Calculated properties

Q: What does r²SCAN give for a Br dopant on an I site in Cs2ScTlI6 [R-3] (1 out of 18)?
A: The substitution energy E_sub is -0.64 eV.